GeSi7 (Cm), -1.6% biaxial strain in the (001) plane by DFT-HSE06 -> largest Si–ligand distance in the first coordination shell 2.388 Å, strain component in the direction normal to (001) 0.990 %
C49 TiSi2 by DFT-r2SCAN -> largest Si–ligand distance in the first coordination shell 3.147 Å
orthorhombic tridymite (SiO2) (C2221) by DFT-HSE06 -> largest Si–ligand distance in the first coordination shell 1.610 Å